Simulation summary

Calculations on Sb2Se2Te (space group R-3m) with M06 yield a theoretical direct band gap of 1.713 eV.
Calculations on BaSrGe (space group F-43m, no. 216) with hybrid DFT (HSE06) yield a theoretical direct band gap of 0.571 eV.
Calculations on RbSrCO3F (space group P-6m2, no. 187) with M06-SX yield a theoretical direct band gap of 6.179 eV.
With DFT (PBEsol), we obtain for Al4PAsSb2 (space group R3m, no. 160) (+2.4% shear deformation between [1-100] and [11-20]) a theoretical direct band gap of 0.371 eV.
With DFT (r2SCAN), we obtain for La6MoO12 (space group R-3) (at 8 GPa) a theoretical direct band gap of 2.737 eV.
With hybrid DFT (HSE06), we obtain for LiTaIrIn (space group F-43m) (on the lattice of LiTaIrAl) a theoretical direct band gap of 2.088 eV.
With GW (G₀W₀@PBEsol), we obtain for Al5PAsSb3 (space group Imm2, no. 44) (under 1 GPa pressure) a theoretical direct band gap of 1.545 eV.
Calculations on Cs2GeCl5Br (space group I4mm) (-0.8% uniaxial strain along [110]) with HISS yield a theoretical direct band gap of 3.858 eV, a strain-induced change in total energy of 0.072 meV atom⁻¹ and a uniaxial normal stress (compression negative) of -0.089 GPa.